Calculated properties

We ran HSE06 hybrid DFT on rhombohedral yttrium indium sulfide (YInS₂) (space group R3̄m) and found that its theoretical lowest direct band-gap energy E_dir is 2.780 eV and its directionally averaged hole effective mass (harmonic mean) is 0.299 m_e.